Calculated properties

1. Sr6WMoO12 (space group R-3): DFT-r2SCAN net magnetic moment μ 0.0 μ_B/atom
2. Bi2In2Ca (space group P63/mmc): DFT-PBE average volume per atom 36 Å^3/atom
3. PtPb2 (space group I4/mcm): DFT-PBE average volume per atom 25 Å^3/atom
4. NiCsF4 (space group P4/mmm): r2SCAN+U E_form -2.3 eV atom⁻¹